First-principles data

According to r²SCAN, Ga on Si's site at the Si core of the 30° Shockley partial in SiC (space group F-43m) (Burgers vector 1/6⟨112⟩, line along ⟨110⟩, glide plane (111), core structure: glide set, with its core atoms paired along the line, one defect per 12.3 Å of line) has a distance from Ga to its nearest atom (at the core, charge +1) of 1.90 Å, a Löwdin charge of Ga (at the core, charge +1) of 0.62 e, a distance of its best site from the core's centre (charge +1) of 0.6 Å and an excess Voronoi volume of its best site in the clean core (charge +1) of 11.9 %.